Calculations on solid Zn(tmeda)(OAc)2 (molecular crystal, space group C2/c, 2 formula units per primitive cell) with rev-vdW-DF2 yield a d_avg(Zn–O) of 1.978 Å, a d_avg(Zn–N) of 2.122 Å, a shortest intermolecular oxygen–hydrogen contact distance of 2.31 Å, a shortest intermolecular hydrogen–hydrogen contact distance of 2.23 Å and a shortest intermolecular carbon–hydrogen contact distance of 2.85 Å.